Computed values

According to DFT-LDA, an atomically thin sheet of Sb2O2ClBr (in-plane uniaxial ε = +2.4%, ⊥ shortest lattice translation) has an ionization potential (IP) of 7.18 eV.

According to rSCAN, an atomically thin sheet of GaSbSe2Te (+1.5% in-plane biaxial strain) (remark: doubtful) has an ionization potential (IP) of 5.68 eV.

According to DFT (PBEsol), an atomically thin sheet of CdI2 (cadmium iodide) (+1% in-plane biaxial strain) has an ionization potential (IP) of 6.36 eV.

At the DFT (PBE) level, a sheet of WSSe shows an ionization potential (IP) of 5.36 eV.